[r2SCAN+rVV10 shifted to the HSE06 gap] C7H5ClN2O (No. 14): refractive index at long wavelengths = 1.85, electronic permittivity = 3.42, refractive index at 589 nm = 1.91, birefringence at long wavelengths = 0.495, birefringence at 589 nm = 0.567, Abbe number = 20
[r2SCAN+U+rVV10] Cs2NaVBr6 (cesium sodium vanadium bromide) (No. 225): magnetisation = 0.073 T